Simulation summary

compound	space group	case	functional	remark	result
InMg2NaSe4	I-42m, No. 121	-	GGA-PBEsol	-	hole mass (harmonic mean over directions) 0.696 m_e; shear modulus (Hill average) 10.58 GPa; Young's modulus (Hill average) 29.09 GPa; elastic constant C11 52.49 GPa; elastic constant C12 33.75 GPa
SeTe2Zn3	P6_3mc, No. 186	-	r²SCAN	-	hole mass (harmonic mean over directions) 0.276 m_e
C2CrFeNa6O14Si2	Pm, No. 6	-	r²SCAN	not the ground state; doubtful	hole mass (harmonic mean over directions) 5.040 m_e
Be2HgS4Zn	Pm, No. 6	-	sX-LDA	-	hole mass (harmonic mean over directions) 0.856 m_e; energy of mixing from BeZnS2 and BeHgS2 in the Pmn21 structure 5.714 meV/atom
AgBa2O6Sb	I4/m, No. 87	-	MS0	doubtful	hole mass (harmonic mean over directions) 2.206 m_e
CaCdMg2SeTe3	Immm, No. 71	-	GGA-PBEsol	doubtful	hole mass (harmonic mean over directions) 0.891 m_e
ClHOTh	R-3m, No. 166	nanosheet, 2 layers	r²SCAN	-	hole mass (harmonic mean over directions) 4.371 m_e
Ga2SSe	R3m, No. 160	nanosheet, 1 layer	LDA	-	hole mass (harmonic mean over directions) 3.027 m_e